Simulation summary

Calculations on Cs2ReF6 (P-3m1) (+0.75% biaxial strain in the (0001) plane) with PBEsol yield a net magnetization of 0.33 μB/atom.
Calculations on MgVF$_{6}$ (I4/mmm) with LDA yield a net magnetization of 0.12 μB/atom.
Calculations on CsAgCdSe$_{2}$ (I$\bar{4}$m2) with SevenNet-0 (machine-learned potential) yield a frequency of the lowest Γ-point optical mode (negative values denote imaginary frequencies) of 30.02 cm⁻¹.
Calculations on ordered Hf$_{0.75}$Zr$_{0.25}$S$_{2}$ (R$\bar{3}$m) (constrained to the Hf$_{3}$VS$_{8}$ lattice) with rev-vdW-DF2 yield a mean nearest-neighbour (NN) spacing of 2.523 Å and a Zr-site bond length averaged over the 6 nearest neighbours of 2.541 Å.
Calculations on Z phase (NbCrN) with rMS-RPBEl yield a D(E) averaged from about 0.2 eV below to about 0.2 eV above E$_{F}$ of 0.366 states/eV per atom.
With r2SCAN, we obtain for HfH2Se2 (C2/m) (remark: doubtful) an electron effective mass m* of 0.50 mₑ.
Calculations on Mo$_{4}$RhPt (F$\bar{4}$3m) (constrained to the Cr$_{4}$RhPt lattice) with LDA yield a D(E) averaged from about 0.2 eV below to about 0.2 eV above E$_{F}$ of 0.649 states/eV per atom.
With HSE06, we obtain for ordered Cd$_{0.6}$Hg$_{0.4}$S$_{0.6}$Te$_{0.4}$ (I$\bar{4}$m2) ([001] axis strained uniaxially by +2.4%) a mean strain normal to the load axis of -0.953 %.
With MACE-MPA-0 (machine-learned potential), we obtain for Al$_{4}$Zr$_{2}$C$_{5}$ (R$\bar{3}$m) (ε$_{biax}$ = -1.5% in the (10$\bar{1}$0) plane) a ΔE vs. the undeformed cell of 6.284 meV/atom and an avg. in-plane stress (+ = tension) of -5.582 GPa.
Calculations on CaRhFeAsP (Imm2) (+1.5% shear strain between [010] and [001]) with PET-OMat-S (machine-learned potential) yield a ΔE vs. the undeformed cell of 0.482 meV/atom and a shear stress σ$_{s}$ of 0.615 GPa.
With LDA, we obtain for MnNi2Al (P4/mmm) a frequency of the lowest Γ-point optical mode (negative values denote imaginary frequencies) of 191.8 cm⁻¹.
With rSCAN, we obtain for Mo$_{4}$Al (I4/m) a D(E) averaged from about 0.2 eV below to about 0.2 eV above E$_{F}$ of 0.540 states/eV per atom.